Calculations on an O atom (bonded to 2 In and 2 Ga; 2.41 Å from the defect) at interstitial H (charge -1; as a hydroxyl; nearest metals Zn at 2.3 Å, Ga at 2.3 Å, In at 2.6 Å, Ga at 2.7 Å and Ga at 3.2 Å) in am-InGaZnO₄ with HSE06 on r2SCAN geometries (remark: such values missed their lab check; a learned potential made the glass; it may ionize in a larger cell; metals trap two of the electrons, and in HSE06 such forms are almost never as stable as charge +1; includes a lasting rearrangement of the glass) yield a ¹⁷O NMR quadrupolar coupling parameter C_Q of -2.79 MHz. With r2SCAN, we obtain for an O atom (bonded to 1 Ga and 2 Zn; 2.97 Å from the defect) at an O vacancy holding one H (charge +1; as H on metal; the missing O was bonded to 4 Zn; nearest metals Zn at 1.8 Å, Zn at 1.9 Å, Zn at 1.9 Å, Zn at 2.7 Å and Ga at 3.8 Å) in amorphous gallium zinc oxide with an atomic Ga:Zn ratio of 1:5 (remark: such values missed their lab check; a learned potential made the glass) a ¹⁷O NMR quadrupolar coupling parameter C_Q of -3.66 MHz and an EFG tensor asymmetry of 0.55. Calculations on an O atom (bonded to 1 In and 2 Ga; 2.75 Å from the defect) at interstitial H (charge +1; as a hydroxyl; nearest metals Zn at 2.3 Å, Zn at 2.3 Å, In at 2.6 Å, Ga at 2.8 Å and In at 3.0 Å) in amorphous In-Ga-Zn-O (In:Ga:Zn = 2:1:1) with HSE06 on r2SCAN geometries (remark: such values missed their lab check; a learned potential made the glass) yield a ¹⁷O NMR quadrupolar coupling parameter C_Q of 4.09 MHz. With r2SCAN with semicore states, we obtain for an O atom (bonded to 2 In and 1 Ga at 1.83 to 2.13 Å) (the lower in coupling of 2 such) in amorphous In-Ga-Zn-O (In:Ga:Zn = 10:1:1) (defect-free quenched configuration #1) (remark: such values missed their lab check; a learned potential made the glass; the sign means little, as η is near 1) a ¹⁷O NMR quadrupolar coupling parameter C_Q of -4.03 MHz. With HSE06 on r2SCAN geometries, we obtain for an O atom (neighbours Zn at 2.08 Å (which has 4 O), Zn at 2.14 Å (4 O), In at 2.14 Å (5 O), Zn at 2.18 Å (5 O), In at 2.21 Å (4 O); 2.56 Å from the defect) at an O vacancy holding one H (charge +1; as H on metal; the missing O was bonded to 2 In and 2 Zn; nearest metals Zn at 1.8 Å, In at 2.2 Å, In at 2.4 Å, Zn at 2.6 Å and Zn at 3.0 Å) in amorphous indium zinc oxide with an atomic In:Zn ratio of 1:3 (remark: such values missed their lab check; a learned potential made the glass) a ¹⁷O NMR quadrupolar coupling parameter C_Q of 1.16 MHz and an EFG tensor asymmetry of 0.78. With LAK on r2SCAN geometries, we obtain for an O atom (bonded to 1 In, 1 Ga and 2 Zn; 2.57 Å from the defect) at an O vacancy holding one H (charge +1; as H on metal; the missing O was bonded to 1 In, 1 Ga and 2 Zn; nearest metals Zn at 1.9 Å, Zn at 1.9 Å, In at 2.3 Å, Ga at 2.9 Å and Ga at 3.6 Å) in amorphous In-Ga-Zn-O (In:Ga:Zn = 1:1:2) (remark: such values missed their lab check; a learned potential made the glass; the sign means little, as η is near 1) a ¹⁷O NMR quadrupolar coupling parameter C_Q of -1.96 MHz. Calculations on an O atom (bonded to 3 In and 1 Zn; 2.97 Å from the defect) at interstitial H (charge -1; as a hydroxyl; nearest metals Zn at 2.3 Å, Zn at 2.5 Å, Zn at 2.7 Å, In at 2.7 Å and In at 2.8 Å) in amorphous In-Ga-Zn-O (In:Ga:Zn = 4:2:3) with r2SCAN (remark: such values missed their lab check; a learned potential made the glass; it may ionize in a larger cell; metals trap two of the electrons, and in HSE06 such forms are almost never as stable as charge +1) yield a ¹⁷O NMR quadrupolar coupling parameter C_Q of 1.52 MHz and an EFG tensor asymmetry of 0.23. With r2SCAN, we obtain for an O atom (bonded to 1 In, 1 Ga and 2 Zn; 3.19 Å from the defect) at an O vacancy holding one H (charge +1; as H on metal; the missing O was bonded to 1 Ga and 2 Zn; nearest metals Ga at 1.7 Å, Zn at 1.9 Å, Zn at 2.9 Å, Ga at 3.4 Å and Zn at 3.4 Å) in amorphous In-Ga-Zn-O (In:Ga:Zn = 1:1:4) (remark: such values missed their lab check; a learned potential made the glass) a ¹⁷O NMR quadrupolar coupling parameter C_Q of -2.91 MHz and an EFG tensor asymmetry of 0.48. With HSE06 on r2SCAN geometries, we obtain for an O atom (bonded to 3 In; 3.50 Å from the defect) at an O vacancy (charge +2; the missing O was bonded to 4 In; nearest metals In at 2.1 Å, In at 2.4 Å, In at 2.5 Å, In at 2.6 Å and Zn at 3.7 Å) in amorphous In-Ga-Zn-O (In:Ga:Zn = 5:1:3) (remark: such values missed their lab check; a learned potential made the glass) a ¹⁷O NMR quadrupolar coupling parameter C_Q of 6.29 MHz. Calculations on an O atom (neighbours In at 2.07 Å (which has 4 O), In at 2.15 Å (6 O), In at 2.20 Å (6 O); 2.83 Å from the defect) at an O vacancy (charge 0; the missing O was bonded to 2 In and 1 Ga; nearest metals Ga at 1.6 Å, In at 2.0 Å, In at 2.2 Å, Ga at 3.0 Å and In at 3.5 Å) in amorphous indium gallium oxide with an atomic In:Ga ratio of 3:1 with HSE06 on r2SCAN geometries (remark: such values missed their lab check; a learned potential made the glass) yield a ¹⁷O NMR quadrupolar coupling parameter C_Q of 2.81 MHz and an EFG tensor asymmetry of 0.53. Calculations on an O atom (bonded to 3 In and 1 Ga at 1.98 to 2.32 Å) in amorphous indium gallium oxide with an atomic In:Ga ratio of 1:1 (defect-free quenched configuration #1) with r2SCAN with semicore states (remark: such values missed their lab check; a learned potential made the glass) yield a ¹⁷O NMR quadrupolar coupling parameter C_Q of 2.43 MHz. With LAK on r2SCAN geometries, we obtain for an O atom (bonded to 2 In and 2 Ga at 1.86 to 2.32 Å) in amorphous In-Ga-Zn-O (In:Ga:Zn = 1:2:1) (defect-free quenched configuration #3) (remark: such values missed their lab check; a learned potential made the glass) a ¹⁷O NMR quadrupolar coupling parameter C_Q of 2.21 MHz. With LAK on r2SCAN geometries, we obtain for an O atom (bonded to 4 In and 1 Zn; 3.86 Å from the defect) at an O vacancy (charge 0; the missing O was bonded to 2 Ga and 1 Zn; nearest metals Ga at 1.4 Å, Ga at 1.7 Å, Zn at 2.0 Å, Zn at 3.0 Å and In at 3.2 Å) in amorphous In-Ga-Zn-O (In:Ga:Zn = 2:1:2) (remark: such values missed their lab check; a learned potential made the glass) a ¹⁷O NMR quadrupolar coupling parameter C_Q of 1.47 MHz. Calculations on an O atom (bonded to 2 Ga and 1 Zn; 3.79 Å from the defect) at interstitial H (charge -1; as a hydroxyl; nearest metals Zn at 2.4 Å, Zn at 2.5 Å, Zn at 2.8 Å, In at 2.9 Å and Ga at 2.9 Å) in amorphous In-Ga-Zn-O (In:Ga:Zn = 1:3:2) with r2SCAN (remark: such values missed their lab check; a learned potential made the glass; metals trap two of the electrons, and in HSE06 such forms are almost never as stable as charge +1) yield a ¹⁷O NMR quadrupolar coupling parameter C_Q of 4.51 MHz and an EFG tensor asymmetry of 0.44. Calculations on an O atom (bonded to 1 In and 2 Ga at 1.86 to 2.11 Å) (the higher in coupling of 2 such) in amorphous In-Ga-Zn-O (In:Ga:Zn = 1:4:1) (defect-free quenched configuration #1) with HSE06 on r2SCAN geometries (remark: such values missed their lab check; a learned potential made the glass) yield a ¹⁷O NMR quadrupolar coupling parameter C_Q of 4.00 MHz. Calculations on an O atom (bonded to 2 In and 2 Zn; 3.14 Å from the defect) at an O vacancy holding one H (charge +1; as H on metal; the missing O was bonded to 1 In, 1 Ga and 2 Zn; nearest metals Zn at 2.0 Å, Zn at 2.0 Å, In at 2.5 Å, Ga at 2.9 Å and Ga at 3.2 Å) in amorphous In-Ga-Zn-O (In:Ga:Zn = 3:1:2) with LAK on r2SCAN geometries (remark: such values missed their lab check; a learned potential made the glass) yield a ¹⁷O NMR quadrupolar coupling parameter C_Q of -1.77 MHz. Calculations on an O atom (bonded to 3 In; to 4 In without the defect; 3.86 Å from the defect) at interstitial H (charge -1; as a hydroxyl; nearest metals In at 2.6 Å, In at 2.7 Å, In at 2.8 Å, In at 2.9 Å and In at 2.9 Å) in amorphous In2O3 with LAK on r2SCAN geometries (remark: such values missed their lab check; a learned potential made the glass; it may ionize in a larger cell; metals trap two of the electrons, and in HSE06 such forms are almost never as stable as charge +1; includes a lasting rearrangement of the glass) yield a ¹⁷O NMR quadrupolar coupling parameter C_Q of 2.30 MHz. With LAK on r2SCAN geometries, we obtain for an O atom (bonded to 1 In, 1 Ga and 1 Zn; to 1 In, 1 Ga and 2 Zn without the defect; 1.62 Å from the defect) at interstitial H (charge -1; as a hydroxyl; nearest metals Zn at 2.4 Å, Zn at 2.4 Å, Zn at 2.6 Å, Ga at 2.7 Å and Ga at 2.8 Å) in amorphous In-Ga-Zn-O (In:Ga:Zn = 1:3:6) (remark: such values missed their lab check; a learned potential made the glass; metals trap two of the electrons, and in HSE06 such forms are almost never as stable as charge +1; includes a lasting rearrangement of the glass; the sign means little, as η is near 1) a ¹⁷O NMR quadrupolar coupling parameter C_Q of 3.54 MHz. With r2SCAN with semicore states, we obtain for an O atom (bonded to 2 In, 1 Ga and 1 Zn at 1.85 to 2.30 Å) in amorphous In-Ga-Zn-O (In:Ga:Zn = 3:1:1) (defect-free quenched configuration #4) (remark: such values missed their lab check; a learned potential made the glass) a ¹⁷O NMR quadrupolar coupling parameter C_Q of -3.16 MHz. Calculations on an O atom (bonded to 2 In and 2 Zn at 2.00 to 2.36 Å) in amorphous indium zinc oxide with an atomic In:Zn ratio of 1:1 (defect-free quenched configuration #1) with r2SCAN (remark: such values missed their lab check; a learned potential made the glass) yield a ¹⁷O NMR quadrupolar coupling parameter C_Q of -2.93 MHz and an EFG tensor asymmetry of 0.59.